## scission of surface-bound Al(CH2CHCH2)(C2H5) into surface-bound Al(CH2CHCH2) and C2H5 on the Al/Rh termination of RhAl(110)
RPBE//rev-vdW-DF2 results
remark: a bond is so stretched that an adsorbate may be little more than its pieces; the path may not begin at the reactant's pose
activation barrier relative to the adsorbed reactant: 0.90 eV